Computed values

| crystal | symmetry | theory | result |
|---|---|---|---|
| TaPt | Cmcm | PET-OMAD-S (machine-learned potential) | bulk modulus 244 GPa |
| HfSnSi2O8 | I-4m2, No. 119 | HSE06 | computed band gap 4.85 eV |